missing O atom with N added, near the boundary of amorphous Al2O3 on amorphous InGa3Zn2O8, 5.2 Å into the a-Al2O3 from interface 1 | DFT-r2SCAN (remark: one site in one model; not checked against measurements) | dissociation energy for release of a free N atom, defect charge q = +1 in both initial and final states: 4.26 eV | dissociation energy for release of a free N atom, defect charge q = 0 in both initial and final states: 6.33 eV
an O vacancy with added N near the interface of amorphous SiO2 on amorphous InGaZnO4 (model 2), 1.7 Å into the amorphous SiO2 from interface 1 | DFT-r2SCAN (remark: one site in one model; not checked against measurements) | dissociation energy for release of a free N atom, defect charge q = 0 in both initial and final states: 5.68 eV | dissociation energy for release of a free N atom, EF = E_CBM of a-InGaZnO4: 5.68 eV
an O vacancy with added N near the interface of amorphous Al2O3 on amorphous InGaZn4O7, 1.9 Å into the amorphous Al2O3 from interface 1 | DFT-HSE06 (remark: one site in one model; a lower structure may be missing; not checked against measurements) | dissociation energy for release of a free N atom, EF = E_CBM of a-InGaZn4O7: 2.97 eV
missing O atom with N added, near the boundary of amorphous Al2O3 on amorphous InGaZnO4, 6.4 Å into the a-InGaZnO4 from interface 1 | DFT-r2SCAN (remark: one site in one model; the defect moves or rebonds away from this site; a lower structure may be missing; not checked against measurements) | dissociation energy for release of a free N atom, EF = E_CBM of a-InGaZnO4: 2.97 eV
missing O atom with N added, near the boundary of amorphous HfO2 on amorphous InGaZn4O7, 1.0 Å into the a-HfO2 from interface 1 | HISS (remark: one site in one model; the defect moves or rebonds away from this site; a lower structure may be missing; not checked against measurements) | dissociation energy for release of a free N atom, EF = E_CBM of a-InGaZn4O7: 3.46 eV